Simulation summary

According to r²SCAN, a He_{i} center in HfTi3C2 in P-3m1 has a binding energy of one added He atom of -1.86 eV, a volume that one added He atom takes up of 5.3 Å³ and a change of the cell's net moment with one He atom added of 4.51 μB.